Simulation summary

Q: What does DFT-HSE06 give for V2Te3 (C2/m)?
A: The calculated bandgap in the monolayer limit is 0.00 eV.

Q: What does DFT-HSE06 give for the potassium neptunium iodide K2NpI6 (R-3, rhombohedral)?
A: The calculated bandgap in the monolayer limit is 2.40 eV.

Q: What does DFT-HSE06 give for TcCl3 (R-3m)?
A: The calculated bandgap in the monolayer limit is 2.00 eV.

Q: What does DFT-HSE06 give for NpGd3O4Br4 (Amm2, orthorhombic)?
A: The calculated bandgap in the monolayer limit is 3.26 eV.